First-principles data

- O vacancy with added NH near the interface of amorphous Al2O3 on ZnO(11-20), 0.5 Å deep in a-Al2O3, measured from interface 1: r²SCAN (remark: one site in one model; a metastable level in HSE06; the glass itself may hold the carrier; the passivant doesn't stay bonded at the defect; its depth differs with its charge; the same calculation in HSE06 missed its lab check) thermodynamic charge-state transition energy (+2/+1) from the valence band top of ZnO 0.53 eV